Simulation summary

DD-RSH-CAM predicts that an Al_Zn center in ordered Mg0.5Zn0.5S (Pmn2_1) (1 out of 16) (remark: doubtful) has a net spin magnetic moment per cell of 1 μ_B.
EV93 predicts that an Au_P center in wurtzite-derived Mg2PN3 (Au doping level: 16.7%) has a net spin magnetic moment per cell of 1.998 μ_B and a largest atomic spin magnetic moment of 0.474 μ_B.
PBEsol+D3(BJ) gives a Sb_Ge center (site 2 of 2) in ordered Sn0.25Ge0.75O2 (C2) (1 out of 6) a net spin magnetic moment per cell of 0.995 μ_B and a largest atomic spin magnetic moment of 0.208 μ_B.
r2SCAN+D3(BJ) gives a Vac_Sb (q = 0) center in ordered BiSbSe0.5Te2.5 (C2/m) (supercell size: 40 atoms) (remark: doubtful) a net spin magnetic moment per cell of 0.214 μ_B and a largest atomic spin magnetic moment of 0.024 μ_B.
r2SCAN+D3(BJ)-ATM gives H substituting for O (4-fold site) in orthorhombic LaYO3 (Pnma) (1 in 24) a net spin magnetic moment per cell of 1 μ_B and a largest atomic spin magnetic moment of 0.092 μ_B.
PBEsol+SOC predicts that a vanadium-for-La substitution in hexagonal La2O3 (P-3m1) (1 out of 18) has a net spin magnetic moment per cell of 1.987 μ_B, a largest atomic spin magnetic moment of 1.693 μ_B and a highest atom-resolved orbital moment mL in absolute value of 0.002 μ_B.
r²SCAN predicts that a Ru_Al center in 3R-CuAlO2 (1 out of 7) has a net spin magnetic moment per cell of 1 μ_B and a largest atomic spin magnetic moment of 0.694 μ_B.
optPBE-vdW gives a Fe_Mo (q = 0) center (8-fold site) in V4Mo3Fe (P4/mmm) (supercell size: 32 atoms) (remark: doubtful) a net spin magnetic moment per cell of 2.191 μ_B.